Calculated properties

formula; system; method; remark; C_Q(¹⁷O) [MHz]; asymmetry ηQ of the quadrupole coupling tensor
low-density amorphous InGaZnO₄ (5.53 g/cm³); "O atom (neighbours Ga at 1.87 Å (which has 4 O), Ga at 1.91 Å (3 O), In at 2.12 Å (5 O); 3.0 Å from the defect) at an O vacancy (charge 0; the missing O was bonded to 1 In, 1 Ga and 1 Zn; nearest metals Ga at 1.5 Å, Zn at 1.7 Å, In at 2.1 Å, Ga at 2.8 Å and Ga at 3.3 Å)"; LAK on r2SCAN geometries; "such values missed their lab check; a learned potential made the glass"; 5.71; 0.13